Computed values

[transition-state theory on r2SCAN+rVV10 (no better than guessing on published processes)] Cu with native oxide, represented by Cu2O(100) bearing 5.6 bridging OH/nm², compared to a-SiO2 bearing 4.1 OH/nm², initial uptake of HfI4 with no inhibitor, precursor gas at 10 Pa (remark: this method missed its lab check on sticking probabilities; first steps on ideal surfaces, not a film's selectivity; one patch of a glass that a learned potential made; the reference surface relaxed to a lower form; the slab has a lower form; this approach missed its lab check on selectivity; uptake on oxidised Cu may be too high): log₁₀ of the uptake-rate ratio of oxidized Cu to SiO2 at 150 °C = 0.0, log₁₀ of the uptake-rate ratio of oxidized Cu to SiO2 at 250 °C = 0.0, log₁₀ of the uptake-rate ratio of oxidized Cu to SiO2 at 350 °C = 0.0